DD-r2SCAN + one-dimensional multiphonon theory with HSE06 coupling predicts that interstitial carbon (C_i) in wurtzite aluminium nitride (net spin 1 μB at charge -1 and 0 μB at charge -2, in a metastable form at charge -1) (remark: such values missed their lab check badly, and real capture can be far faster) has an electron capture cross-section σn at 300 K via direct multiphonon emission, defect charge q = -1 before capture of 1.2e-22 cm².
HSE06 predicts that B on Si's site next to Ge on Si's site in alpha-quartz SiO2 [P3221] (charge 0, spin 1/2, about C1 symmetry, nucleus: Si with 4 O at 1.61 to 1.62 Å, 3.92 Å from the atom with the most spin) (remark: the isotropic part lacks core polarization) has a ²⁹Si A-tensor principal component of least magnitude of 0.06 MHz, a ²⁹Si A-tensor principal component of second-largest magnitude of 0.77 MHz and a ²⁹Si A-tensor eigenvalue of greatest magnitude of 0.83 MHz.
HSE06 at r2SCAN's lattice predicts that carbon incorporated on the oxygen sublattice neighboring silicon incorporated on the hafnium sublattice (CO–SiHf) in ordered Hf0.5Zr0.5O2 [Pc] (polar orthorhombic phase, Hf and Zr in alternate (001) planes, charge +4, at a 4-fold site of O, C1 symmetry, local vibrational mode: the 3rd highest of 5, mainly a stretch of O-Si) (remark: its lab check passed, but had no case like this) has a harmonic wavenumber of 909 cm-1.
r2SCAN+rVV10 predicts that a free-standing (100) film of 6 cation layers cut from rutile (P42/mnm) TiO2 (2×2 cell, with 3 × (O replaced by 2 F) on each face per 54 Å² cell) (remark: not checked against measurements) has an average bond length of 3-fold coordinated surface O of 2.02 Å and an average Bader charge of surface O_3c of -1.23 e.
r2SCAN predicts that an O atom (bonded to 1 In and 2 Ga; to 2 In and 2 Ga without the defect; 2.29 Å from the defect) at an O vacancy (charge 0; the missing O was bonded to 1 In and 2 Ga; nearest metals Ga at 1.6 Å, In at 1.6 Å, Ga at 2.7 Å, Ga at 3.0 Å and In at 3.2 Å) in In-Ga-O in the amorphous phase (In:Ga at. ratio 1:1) (remark: such values missed their lab check; a learned potential made the glass; the sign means little, as η is near 1) has a ¹⁷O QCC (C_Q) of -3.38 MHz and an EFG tensor asymmetry of 0.97.
optB88-vdW//rev-vdW-DF2 gives the BN(CH3)2/Mo(110) adsorption system (remark: the same calculation in rev-vdW-DF2 missed its lab check) a ΔE_form (ref. BH3(g), NH3(g), CH4(g), H2(g)) of -0.84 eV.
HSE06-D3(BJ)//r2SCAN+rVV10 predicts that the reaction aniline → NHPh* + H* (by N-H scission) on amorphous InGaZnO4 with 6.9 OH per nm² (1.16 nm² cell) (remark: not checked against measurements; one patch of a glass that a learned potential made; the slab has a lower form) has an adsorbed-product state energy with respect to the isolated reactants of -1.27 eV.
ωB97M-V//ωB97X-D3(BJ) predicts that the gas-phase electron-impact dissociative ionization Mo(C4H6)(CO) + e⁻ → CO⁺ + Mo(C4H6) + 2e⁻ (ligand: butadiene) (remark: not checked against measurements; a ground state's spin is unsure) has a thermochemical threshold Eth(0 K) of 16.17 eV.
r2SCAN-D4/SMD//B3LYP-D4 predicts that Al–O bond cleavage by HCl in the aluminum silicate cluster model Al(OH)2(H2O)-OSi(OH)3 in aqueous solution (3 further explicit waters, etchant at 1 mol/L, its parts already together, a path on which the metal first binds the new group) (remark: this method missed its lab check; the metal has fewer neighbors than in many solids, so may react far more easily than its film; the metal may hold too few waters; ωB97M-V's barriers on metals are below measured ones; forms with a further bridge, which can be much lower, were left out) has a Gibbs free energy barrier at 25 °C (largest rise from the reactants or any preceding minimum) of 46.2 kJ mol⁻¹ and a per-bond log10 TST rate (rate in s⁻¹) for 1 M preassociated etchant at T = 25 °C of 4.7.
PBEsol on r2SCAN geometries predicts that Mn impurity in cobalt disilicide (CoSi2) [Fm-3m] (rich limits set by the pure elements or spontaneous vacancies, ignoring other compounds) (remark: not checked against measurements) has a Q_int (equilibrium, Co-rich, from the most stable site) of 2.99 eV and a Q_int (equilibrium, Si-rich, from the most stable site) of 2.99 eV.
r2SCAN gives RhAl (CsCl prototype), Σ5 (310)[001] symmetric tilt GB, Ru on Al site (most stable site, one solute atom per 0.84 nm²) (remark: a lower, rearranged form isn't counted) a shortest Ru-Rh distance from the solute of 2.71 Å, a shortest Ru-Al distance from the solute of 2.73 Å, a magnetic moment of the Ru solute (Hirshfeld) of 1.59 μB and a site volume of the Ru solute from Voronoi tessellation of 15.9 Å^3.
RPBE predicts that delta-Ni5Ga3 (with the a axis shorter than b) (remark: not checked against measurements) has a product of bulk resistivity and electron mean free path for current along a, with constant mean free path of 11.7 ×10⁻¹⁶ Ω m², a ρ₀λ product along b (constant mean free path approximation) of 16.2 ×10⁻¹⁶ Ω m², a ρ₀λ product along c (constant mean free path approximation) of 13.0 ×10⁻¹⁶ Ω m² and a directionally averaged resistivity–mean free path product, constant-λ approximation of 13.4 ×10⁻¹⁶ Ω m².
scalar-relativistic PBE0 predicts that an isolated neutral As–Pd atom pair (lowest electronic state found, classical scattering by the repulsive part of the potential, by centre-of-mass energy) (remark: not checked against measurements) has a σMT(E = 100 eV) of 4.39 Å², a σMT(E = 300 eV) of 2.88 Å², a σMT(E = 1000 eV) of 1.57 Å² and a σMT(E = 3000 eV) of 0.832 Å².
PW6B95-D3(BJ)//ωB97X-D3(BJ) gives the ligand-exchange pathway from BBr3 + BH3 to BHBr2 + BH2Br in the gas phase (remark: not checked against measurements) an enthalpy of the singlet transition state for step 1 of 2 relative to the separated reactants at 298 K of -15.1 kJ mol⁻¹.
scalar-relativistic r2SCAN gives an isolated pair of neutral Ar and Mo atoms (lowest electronic state found) an energy difference ΔE between the second-lowest and lowest electronic configurations found at a separation of 0.3 Å of 0.15 eV, an energy difference ΔE between the second-lowest and lowest electronic configurations found at a separation of 0.35 Å of 0.82 eV, an energy difference ΔE between the second-lowest and lowest electronic configurations found at a separation of 0.4 Å of 0.97 eV, an energy difference ΔE between the second-lowest and lowest electronic configurations found at a separation of 0.45 Å of 0.92 eV, an energy difference ΔE between the second-lowest and lowest electronic configurations found at a separation of 0.5 Å of 0.59 eV and an energy difference ΔE between the second-lowest and lowest electronic configurations found at a separation of 0.6 Å of 0.18 eV.
optB88-vdW//rev-vdW-DF2 gives surface decomposition of SiHBr2* to SiBr2* + H* on the Si termination of tetragonal-phase WSi2(112) (remark: the same calculation in rev-vdW-DF2 missed its lab check) an ETS − EIS, with the adsorbed reactant as initial state of 0.57 eV.